crystal, symmetry, case, functional, result
cubic Ba4V7O16, I-43m, -, PBE+U, magnetization M 0.4 μ_B/atom
Ba3Sn2Te7, I4/mmm, at 2 GPa, MACE-MPA-0 (machine-learned potential), volume per atom 36 A^3/atom
trigonal HfTaSSe3, P3m1, -, PBE+D3(BJ), incompressibility 41 GPa
monoclinic Nb2Mo4IrPt, Pm, -1.6% [010] uniaxial strain, DFT (LDA), a-axis lattice constant 5.000 Å; cell parameter along the b axis 4.886 Å; lattice parameter c 5.012 Å; density 12.98 g/cm^3; average nearest-neighbor distance ⟨d_NN⟩ 2.526 Å; distance from platinum to the closest atom in its first coordination shell 2.728 Å